Computed values

MoSeTe in Pnma by PBE+D3(BJ) -> heat of formation -0.37 eV atom⁻¹